- aqueous-phase scission of the tantalum–oxygen bond in TaO(OH)2-OTaO(OH)2 (a molecular model for Ta2O5) by the OH⁻ ion, cluster-continuum, 1 added explicit waters, etchant at 1 M, hydrolysis path: PBE0-D3(BJ)/SMD//B3LYP-D4 (remark: this method missed its lab check; includes the metal's uptake of water; the metal may hold too few waters; with so few waters the separated reactants lie too high, so the etchant seems too reactive; forms with a further bridge, which can be much lower, were left out) ΔG of the reactant complex vs. separated reactants (25 °C) -103.2 kJ mol⁻¹, free energy change from the separate reactants to the Ta-O bond-breaking transition state at 25 °C -63.9 kJ mol⁻¹, free energy of the product complex with respect to the isolated reactants at 25 °C -67.9 kJ mol⁻¹
- Nb(110) + 6.5 Br/nm² (adsorbed on the bare surface), reaction Br(g) → Br(surface), 0.92 nm² supercell: r²SCAN+rVV10 (remark: this method missed its lab check) mean reaction energy between zero coverage and this coverage -4.55 eV
- cubic Y2O3, ruthenium at an interstitial site (Ru_i), minimum-energy geometry along the jump path: HSE06 (remark: not checked against measurements) defect relaxation volume in charge state +1 at E_F = E_VBM 7.8 Å3, ΔV_rel (q = +1, E_F = E_C) 12.4 Å3
- wurtzite AlN, nitrogen–yttrium defect pair (N_i–Y_Al), charge 0, spin 1/2, about Cs symmetry, nucleus: Al with 4 N at 1.79 to 1.88 Å, 1.79 Å from the atom with the most spin, mean of 2 alike: r²SCAN on HSE06 geometries ²⁷Al quadrupolar coupling constant 5.21 MHz, net spin within the atom's Voronoi cell 0.020 electrons